At the PET-OMAD-S (machine-learned potential) level, a Pt atom occupying a Ge lattice site (Pt_Ge) in thortveitite-type indium digermanate (1 in 6) shows a substitution energy of 5.94 eV.
At the r2SCAN level, a Cu atom occupying a Zn lattice site (Cu_Zn) in BaCaZn (P4/nmm) (1 in 8) shows a substitution energy of 0.57 eV.
At the HSE06 level, a Pb atom occupying a Si lattice site (Pb_Si) (site 5 of 5) in Sn3Si5C6Ge2 (P1) (1 in 10) (remark: doubtful: the cells may differ in a second way, such as a distortion that only some of them made, so their differences needn't come from the stated change) shows a substitution energy of 1.47 eV.
According to PET-OMat-S (machine-learned potential), As substituting for Ga in Cr2GaC MAX phase (P63/mmc) (1 in 8) has a substitution energy of 0.35 eV.
According to r2SCAN, a Sc atom occupying a Pt lattice site (Sc_Pt) in L10 CoPt (1 in 16) (remark: doubtful: it includes the strain energy of another functional's geometry) has a substitution energy of -0.65 eV.
According to r2SCAN, a Co atom occupying a Cu lattice site (Co_Cu) in MgHfNiCu (F-43m) (1 in 8) has a substitution energy of -0.11 eV.
At the PBEsol level, a S atom occupying a Sb lattice site (S_Sb) in indium monoantimonide-I (1 in 16) shows a substitution energy of -0.40 eV.
At the SevenNet-l3i5 (machine-learned potential) level, Rh substituting for Pt (next to 4 Cu and 8 Pt) in Pt6CuSb (P4/mmm) (1 in 24) shows a substitution energy of 0.37 eV.
At the SevenNet-l3i5 (machine-learned potential) level, Hg substituting for In in La4RhIn (C2/c) (1 in 4) shows a substitution energy of 0.17 eV.
At the PBEsol level, P substituting for Se (site 2 of 2) in Sn6Sb2TeSe3 (P-1) (1 in 9) (remark: doubtful) shows a substitution energy of 0.83 eV.
According to LDA, a Zr atom occupying a Ti lattice site (Zr_Ti) (next to 3 In, 8 Pd and 3 Ti) in Ti2Pd3In (P-3m1) (1 in 12) (remark: doubtful: it includes the strain energy of another functional's geometry) has a substitution energy of -0.27 eV.
According to r2SCAN, a Zn atom occupying a Ga lattice site (Zn_Ga) (site 1 of 2) in Ga2AlAs3 (C2221) (1 in 8) has a substitution energy of 0.90 eV.